DFT results

dicopper telluride in C2/m; rVV10; density of states within about 0.4 eV of the Fermi level 0.267 states/eV per atom